Simulation summary

Task: estimate the vdW-DF2 result for P(N) in NiCN₂ (Cmcm, no. 63) (sublattice concentration 1/16).
Answer: largest local magnetic moment (spin contribution) 1.193 μB

Q: What does HSE06 give for Nb(W) in WVO₄ (P4̄2₁m, no. 113) (25% Nb substitution)?
A: The largest local magnetic moment (spin contribution) is 1.859 μB.